Calculated properties

When rhodium substituting for niobium (RhNb) in ferroelectric LiNbO3 (R3c) is calculated with r2SCAN (remark: the spin is unsure), the no. of unpaired e⁻ (charge +2) is 2, the no. of unpaired e⁻ (charge +1) is 3, the no. of unpaired e⁻ (charge 0) is 2, the no. of unpaired e⁻ (charge -1) is 1, the no. of unpaired e⁻ (charge -2) is 0.0 and the Rh local moment for q = +2 (PAW sphere) is 1.01 Bohr magnetons.

We ran r2SCAN on interstitial W in cubic La2O3 (Ia-3) (remark: the spin is unsure; a lower state may be missing) and found that its no. of unpaired e⁻ (charge +6) is 0.0, its no. of unpaired e⁻ (charge +5) is 1, its no. of unpaired e⁻ (charge +4) is 2, its no. of unpaired e⁻ (charge +3) is 3, its no. of unpaired e⁻ (charge +2) is 2 and its no. of unpaired e⁻ (charge +1) is 1.

We ran r2SCAN+rVV10 on a tantalum interstitial (Ta_i) in alpha-Bi2Te3 (remark: the spin is unsure; a lower state may be missing) and found that its no. of unpaired e⁻ (charge +5) is 0.0, its no. of unpaired e⁻ (charge +4) is 1, its no. of unpaired e⁻ (charge +3) is 2, its no. of unpaired e⁻ (charge +1) is 2, its Ta local moment for q = +4 (PAW sphere) is 0.59 Bohr magnetons and its Ta local moment for q = +3 (PAW sphere) is 1.07 Bohr magnetons.

We ran r2SCAN on a silver interstitial (Ag_i) in ferroelectric LiTaO3 (R3c) (remark: a lower state may be missing; the spin is unsure) and found that its no. of unpaired e⁻ (charge 0) is 1.

When iridium substituting for titanium (IrTi) in tetragonal perovskite PbTiO3 is calculated with r2SCAN (remark: the spin is unsure; a lower state may be missing), the no. of unpaired e⁻ (charge -3) is 0.0.

When Au on Zn's site in zinc-blende ZnS (F-43m) is calculated with r2SCAN (remark: the spin is unsure), the no. of unpaired e⁻ (charge +1) is 2, the no. of unpaired e⁻ (charge 0) is 1, the no. of unpaired e⁻ (charge -1) is 0.0 and the Au local moment for q = +1 (PAW sphere) is 0.41 Bohr magnetons.

When palladium substituting for zirconium (PdZr) in hafnium zirconium oxide (HfZrO4) (P2_1) (atomically ordered alloy) is calculated with r2SCAN (remark: the spin is unsure), the no. of unpaired e⁻ (charge +3) is 1, the no. of unpaired e⁻ (charge +2) is 0.0, the no. of unpaired e⁻ (charge 0) is 0.0, the no. of unpaired e⁻ (charge -1) is 1, the no. of unpaired e⁻ (charge -3) is 1 and the no. of unpaired e⁻ (charge -4) is 0.0.